{"formula": "NiAs-type NiBi(10-10) surface", "sg": "#194", "case": "10.7 Å thick film", "xc": "PBE", "remark": "doubtful: it includes the strain energy of another functional's geometry", "γ_surf [J m-2]": 0.7}
{"formula": "Mg2GeSiN4", "sg": "P21", "xc": "MACE-MPA-0 (machine-learned potential)", "G_H [GPa]": 91.30, "Young's modulus E in the Hill approximation [GPa]": 228.9}
{"formula": "HfSiC2", "sg": "#156", "case": "nitrogen on the carbon site (next to 1 Si), substitution level 1/16", "xc": "r2SCAN", "substitution energy E_sub [eV]": -2.5}
{"formula": "WTiN2", "sg": "#8", "case": "neutral titanium vacancy defect (site 1 of 2), 24-atom supercell, referenced to the pure elements", "xc": "PET-MAD-S 1.6 (machine-learned potential)", "formation energy E_f [eV]": 3.7}
{"formula": "Ca4Sb2Se", "sg": "P-6m2", "xc": "PBEsol", "ΔH_f [eV per atom]": -1.2}
{"formula": "SnZrSiGeO8", "sg": "#47", "xc": "r2SCAN", "theoretical E_g [eV]": 1.9}
{"formula": "Sn4Se3S5", "sg": "#8", "xc": "PET-OMat-S+D3(BJ) (machine-learned potential)", "lowest q = 0 optical phonon frequency ν_opt (minus sign if imaginary) [cm^-1]": 67.95}
{"formula": "PVO4(100) surface", "sg": "#82", "case": "5.2 Å thick film", "xc": "WC", "net spin moment [μB per atom]": 0.3}
{"formula": "Mg2Co", "sg": "P6222", "xc": "EAM (force field)", "remark": "doubtful: it relaxed to a cell whose proportions differ from the given one's by over 8%", "G_H [GPa]": 19.55, "Young's modulus E in the Hill approximation [GPa]": 53.39, "C11 [GPa]": 96.04, "C12 [GPa]": 50.72, "C13 [GPa]": 52.14, "C33 [GPa]": 95.11}
{"formula": "SnHfGe2Si4O16", "sg": "#5", "xc": "SevenNet-0 (machine-learned potential)", "ΔH_f [eV per atom]": -2.4}
{"formula": "TaSi4C5", "sg": "#160", "case": "neutral silicon antisite on the carbon site (site 5 of 5), supercell size: 40 atoms", "xc": "GFN1-xTB (tight binding)", "average DOS within approximately ±0.4 eV of the Fermi level [states/eV per atom]": 0.270}
{"formula": "GaInPAs", "sg": "#8", "xc": "PBEsol", "cell length a [Å]": 21.10, "lattice parameter b [Å]": 4.060, "c [Å]": 6.726, "theoretical density [g/cm³]": 5.022, "nearest-neighbor distance averaged over all atoms [Å]": 2.448, "β angle of the conventional unit cell [deg]": 90.00}
{"formula": "Mo3NaS3", "sg": "#176", "xc": "SevenNet-0+D3(BJ) (machine-learned potential)", "lowest q = 0 optical phonon frequency ν_opt (minus sign if imaginary) [cm^-1]": 61.42}
{"formula": "GeCrTe3", "case": "sheet", "xc": "PBEsol", "largest local spin magnetic moment μ_spin [Bohr magnetons]": 2.986}
{"formula": "TiMoSe2Te2", "sg": "P3m1", "case": "Bi substituting for Te (next to 3 Ti), 1 in 8", "xc": "rev-vdW-DF2", "cell length a [Å]": 3.459, "c [Å]": 13.61, "doped-site bond distance d_avg, averaged over the 3 nearest neighbours [Å]": 3.082, "relative change in mean atomic volume [%]": -0.350}
{"formula": "SnSSe", "sg": "#10", "case": "iodine on the selenium site, substitution level 1/8", "xc": "r2SCAN+D3(BJ)", "cell length a [Å]": 6.295, "lattice parameter b [Å]": 3.754, "c [Å]": 6.533, "doped-site bond distance d_avg, averaged over the 3 nearest neighbours [Å]": 3.037, "relative change in mean atomic volume [%]": 4.098}
{"formula": "ZnGeN2", "sg": "#160", "xc": "PBE", "bulk modulus B [GPa]": 145}
{"formula": "D022 Al3Ta", "sg": "#139", "case": "hafnium on the tantalum site, substitution level 1/9", "xc": "PET-OMat-S (machine-learned potential)", "substitution energy E_sub [eV]": -0.2}
{"formula": "HgBe3S2Se2(11-20) surface", "sg": "#160", "case": "7.3 Å thick film", "xc": "PBE", "electron affinity [eV]": 3.6}
{"formula": "Zn4CdSe5(11-20) surface", "sg": "#160", "case": "8.1 Å thick film", "xc": "PBE", "electron affinity [eV]": 3.7}
{"formula": "PdCo(10-10) surface", "sg": "#164", "case": "6.8 Å thick film", "xc": "vdW-DF2", "workfunction [eV]": 5.0}
{"formula": "Si4Ge3C", "sg": "#160", "case": "cobalt on the silicon site (site 2 of 2), biaxial ε_∥ = +3% on (111), doping level 1/16", "xc": "PBEsol", "cell length a [Å]": 7.624, "c [Å]": 8.962, "avg. dopant–NN distance [Å]": 1.926, "relative change in mean atomic volume [%]": -0.228}
{"formula": "Ti3N2", "sg": "R-3c", "case": "(0001) surface, 4.8 Å film", "xc": "r2SCAN", "average DOS within approximately ±0.2 eV of the Fermi level [states/eV per atom]": 0.883}
{"formula": "Al9Nb2Ti(100) surface", "sg": "#12", "case": "13.6 Å thick film", "xc": "LDA", "nearest-neighbor distance averaged over all atoms [Å]": 2.655, "z_max − z_min of the slab's atomic positions [Å]": 11.72, "shortest nearest-neighbor distance [Å]": 2.592}